| Formula | Symmetry | Case | Theory | Result | expt. |
|---|---|---|---|---|---|
| CsCl-type NiMn | - | - | DFT-PBEsol | unit cell dimension a 2.869 angstrom; ρ_calc 7.986 g cm⁻³; nearest-neighbor distance averaged over all atoms 2.485 angstrom; shortest interatomic distance d_min 2.485 angstrom | a = 2.97 Å (β, cubic, powder, precipitate isolated from aged Fe-Ni-Mn martensite, X-ray diffraction) |
| (110) MoSi2-type Ti₂Pd surface | I4/mmm | film thickness 4.4 Å | DFT-PBE | E_vac − E_F 4.2 eV | - |
| (010) Ga₃PAs₂ surface | Imm2 | film thickness 11.8 Å | MACE-MPA-0 (machine-learned potential) | surface energy γ 0.6 J m-2 | - |
| Pt2CuAl6 | P-3m1 | - | PET-MAD-S 1.6 (machine-learned potential) | cell volume per atom 17 Å³/atom | - |